First-principles data

When Hf3 Nb1 O8 (Amm2) is calculated with DFT (r2SCAN) (remark: doubtful: a missing or small moment may come from starting with too little spin, or none), the density of states within about 0.4 eV of the Fermi level is 0.336 states/eV per atom. We ran DFT-PBEsol on Ag1 Al1 Au5 Sn1 (R3m) (on the lattice of AgCu5AlSn) and found that its mean distance to the nearest neighbour is 2.576 Å and its mean distance from the Au site to its first shell of neighbours is 2.745 Å. When ZrPt7Si5Ge3 (Pm) is calculated with MS2 (remark: doubtful: it includes the strain energy of another functional's geometry), the formation energy is -0.5 eV per atom. When Cd4 S3 Se3 Zn2 (P3m1) is calculated with PBEsol+U, the electron effective mass is 0.10 electron masses. We ran CHGNet 0.3.0 (machine-learned potential) on B2 cobalt monoaluminide (-0.5% biaxial strain in the (001) plane) and found that its energy relative to the unstrained cell is 0.340 meV/atom and its mean in-plane stress, positive in tension is -0.877 GPa. When Hf1 N6 Zr5 (P-6m2) is calculated with PET-MAD-S 1.6 (machine-learned potential), the formation energy is -2.0 eV per atom. We ran optB86b-vdW on perovskite-type Mn4C (-2% biaxial strain in the (111) plane) (remark: doubtful) and found that its volume is 10 Å³ per atom. When Ru5Rh (Pmm2) (+4.5% uniaxial strain along [100]) is calculated with DFT-PBE, the density of states within about 0.4 eV of the Fermi level is 0.961 states/eV per atom, the energy relative to the unstrained cell is 35.21 meV/atom and the uniaxial stress, positive in tension is 16.85 GPa. We ran PBE+D3(BJ) on Hf1 S1 Se1 (P-3m1) (at 2 GPa) and found that its volume is 22 Å³ per atom. When Mo1 Te4 W1 (P-6m2) (+1.5% biaxial strain in the (0001) plane, other dimensions held) is calculated with HSE06@PBE, the theoretical smallest direct gap is 1.342 eV. We ran DFT-PBEsol on Au1 Si4 (Ccce) (at 5 GPa) and found that its density of states at the Fermi level is 0.397 states/eV per atom. We ran DFT-PBE on C2 Si1 Zr1 (P6_3mc) and found that its electron effective mass is 0.23 electron masses. We ran DFT-PBE on La2ScFeO6 (P-6m2) (remark: not the ground state) and found that its formation energy is -2.9 eV per atom. We ran MACE-MPA-0 (machine-learned potential) on Hf1 O4 W1 (Cmmm) (-2.4% biaxial strain in the (001) plane) (remark: doubtful: it relaxed to a cell whose proportions differ from the given one's by over 8%) and found that its energy relative to the unstrained cell is 11.21 meV/atom and its mean in-plane stress, positive in tension is -6.108 GPa. We ran DFT (r2SCAN) on Si4 Ti3 W1 (Pm) and found that its mean distance from the W site to its 7 nearest neighbours is 2.598 Å. When an ultrathin sheet of cuprous iodide (-1.5% uniaxial strain in its plane, at right angles to a shortest lattice vector) is calculated with DFT-PBE, the mean distance to the nearest neighbour is 2.676 Å, the height between the outermost atoms is 3.456 Å, the shortest distance from I to its first shell of neighbours is 2.676 Å and the longest distance from I to its first shell of neighbours is 2.679 Å.